DFT results

| Compound | Symmetry | Theory | ΔHf [eV per atom] |
|---|---|---|---|
| Cs2Rb3KCl6 | C2/m | r2SCAN+rVV10 | -2.27 |